Simulation summary

Formula; Space group; Case; Theory; Result
Rb4Fe2S5; P-1; (001) surface, ending in S over Rb; r²SCAN+rVV10; on-site magnetic moment μ of the outermost Fe atoms 3.46 μB
Sc2Sb; P4/nmm; (100) surface, ending in Sc2Sb over Sc2Sb; DFT (r2SCAN); on-site magnetic moment μ of the outermost Sc atoms 0.30 μB
monoclinic RhCuSr3O6(010); C2/c; outermost layer Sr2O2, subsurface Sr; DFT (r2SCAN); "on-site magnetic moment μ of the outermost Cu atoms 0.65 μB; on-site magnetic moment μ of the outermost Rh atoms 0.45 μB"
orthorhombic NiCo2(110); Cmcm; outermost layer a half layer of Co, subsurface CoNi; DFT (r2SCAN); "on-site magnetic moment μ of the outermost Co atoms 2.08 μB; on-site magnetic moment μ of the outermost Ni atoms 0.84 μB"
orthorhombic Mn2TaB4(001); Immm; outermost layer Mn, subsurface B; DFT (r2SCAN); on-site magnetic moment μ of the outermost Mn atoms 3.37 μB
tetragonal FeCuS2(101); I-42d; outermost layer a half layer of S, subsurface Fe, S and Cu; DFT (r2SCAN); on-site magnetic moment μ of the outermost Fe atoms 3.12 μB
tetragonal Ga2Pd2Ce(100); P4/nmm; outermost layer Ga2Pd2Ce, subsurface Ga2Pd2Ce; DFT (r2SCAN); on-site magnetic moment μ of the outermost Ce atoms 1.08 μB
tetragonal V4SrO9(001); P4/n; outermost layer Sr, subsurface 4 O and 4 V; r²SCAN+U; on-site magnetic moment μ of the outermost V atoms 0.71 μB
tetragonal AlFe(100); P4/mmm; outermost layer a half layer of Fe, subsurface Al; DFT (r2SCAN); on-site magnetic moment μ of the outermost Fe atoms 2.93 μB
monoclinic CuTi2O10P2(10-1); P21/c; outermost layer TiO2, subsurface O; DFT (r2SCAN); on-site magnetic moment μ of the outermost Cu atoms 0.70 μB
tetragonal Cr2LaSi2C(101); P4/mmm; outermost layer a half layer of CrC, subsurface Si; DFT (r2SCAN); on-site magnetic moment μ of the outermost Cr atoms 2.34 μB
monoclinic Cr2MnSe6(20-1); C2/m; outermost layer 3 Se, subsurface MnCr2; r²SCAN+rVV10; "on-site magnetic moment μ of the outermost Cr atoms 2.69 μB; on-site magnetic moment μ of the outermost Mn atoms 3.23 μB"
tetragonal CrV5Si2(110); P-4m2; outermost layer a half layer of Si, subsurface 2 V; DFT (r2SCAN); on-site magnetic moment μ of the outermost Cr atoms 1.84 μB
rhombohedral VNaSe2(10-14); R-3m; outermost layer Se, subsurface NaV; DFT (r2SCAN); on-site magnetic moment μ of the outermost V atoms 1.73 μB
tetragonal CuSrO2(100); -; outermost layer a half layer of CuO, subsurface SrO; DFT (r2SCAN); on-site magnetic moment μ of the outermost Cu atoms 0.31 μB
Gd2NCl3; Pbcn; (110) surface, ending in half a plane of Cl over Cl, pattern: 2 of 2 that end so; DFT (r2SCAN); on-site magnetic moment μ of the outermost Gd atoms 6.83 μB
cubic GaCr3(100); Pm-3n; outermost layer a half layer of Cr, subsurface Cr2Ga; DFT (r2SCAN); on-site magnetic moment μ of the outermost Cr atoms 3.52 μB
monoclinic SrFeAs2O8(100); C2/m; outermost layer O, subsurface O and As; r²SCAN+U; on-site magnetic moment μ of the outermost Fe atoms 3.85 μB
monoclinic WNiCa2O6(010); P21/c; outermost layer O, subsurface O; r²SCAN+U; on-site magnetic moment μ of the outermost Ni atoms 1.61 μB
tetragonal V2O5P(110); I41/amd; outermost layer a half layer of OP, subsurface V2O4; DFT (r2SCAN); on-site magnetic moment μ of the outermost V atoms 1.50 μB
tetragonal CrNb2B2(201); P4/mbm; outermost layer B, subsurface Nb; DFT (r2SCAN); on-site magnetic moment μ of the outermost Cr atoms 2.23 μB
tetragonal SnFeCu2Se4(001); I-42m; outermost layer a half layer of Cu, subsurface 2 Se; DFT (r2SCAN); on-site magnetic moment μ of the outermost Fe atoms 3.33 μB
tetragonal Fe2LaGe2(103); I4/mmm; outermost layer Fe, subsurface Ge; DFT (r2SCAN); on-site magnetic moment μ of the outermost Fe atoms 2.78 μB
tetragonal UP4S12(100); I41/a; outermost layer PS, subsurface S; r²SCAN+rVV10; on-site magnetic moment μ of the outermost U atoms 1.89 μB